1. amorphous gallium-zinc oxide (5:1 Ga:Zn), Ga atom (bonded to 4 O; to 5 O without the defect; 2.04 Å from the defect) at an O vacancy holding two H (charge +2; as one H on metal and a hydroxyl; the missing O was bonded to 3 Ga; nearest metals Ga at 1.9 Å, Ga at 2.0 Å, Ga at 2.1 Å, Zn at 3.0 Å and Ga at 3.1 Å): r2SCAN (remark: not checked against measurements; a learned potential made the glass; without the cell's charged background, about 0.2 eV higher per unit of positive charge; with the core hole its sign may differ) initial-state Ga 1s core-level binding energy shift relative to the Ga average in the defect-free film 0.62 eV, initial-state Ga 1s core-level binding energy shift relative to the same atom in the defect-free structure 0.64 eV